formula	system	theory	result
gaseous CFClBr2	name: dibromochlorofluoromethane	ωB97X-D3(BJ)	C–F separation 1.342 Å; C–Cl separation 1.752 Å; r(C-Br) (center to ligand) 1.924 Å; Br-C-Br bond angle 110 degrees; θ(Br–C–Cl) 111 degrees; θ(Br–C–F) 108 degrees
gaseous CF2⁻	doublet, anion of: difluorocarbene	ωB97X-D3(BJ)	r(C-F) (center to ligand) 1.437 Å; F-C-F bond angle 100 degrees